According to HSEsol, Ti6IrGe2 [P-62m] has an electronic DOS in a window of about ±0.4 eV centered on the Fermi energy of 0.717 states/eV per atom.
At the mBEEF level, a (101)-oriented Rb2VCl4Br2 surface [I4/mmm] (11.5-Å-thick slab) shows a net magnetic moment μ of 0.11 μB/atom.
At the HSE06+D3(BJ) level, the H_i⁰ defect in ZrPtSe2Te2 [P-3m1] (24 atoms per supercell, pure elements as reference) (remark: doubtful: it includes the strain energy of another functional's geometry) shows a formation energy of 0.86 eV.
According to r²SCAN, the (11-20) surface of rubidium calcium trichloride (RbCaCl3) [R3c] (3.8-Å-thick slab) has an electron affinity of 1.80 eV.
At the r²SCAN level, the (110) surface of Zr2NbCN2 [I4/mmm] (9.0 Å film) shows an electronic DOS in a window of about ±0.2 eV centered on the Fermi energy of 0.365 states/eV per atom.
According to PBEsol, the Zn_Ge defect in Ge2N2O [Cm] (substitution level 1/12) (remark: doubtful: it relaxed to a cell whose proportions differ from the given one's by over 8%) has an energy of substitution of 4.23 eV.
According to r²SCAN, a (11-20)-oriented MgHgZn2Te4 surface [P3m1] (11.0-Å-thick slab) has an electron affinity of 3.65 eV.
According to r²SCAN, the Re_Pb defect in rutile plumbic oxide (substitution level 1/8) has an a of 5.012 Å, a cell length c of 3.424 Å, an average nearest-neighbor distance at the 6-coordinate dopant site of 1.927 Å and a ΔV_atom/V_atom of 1.614 %.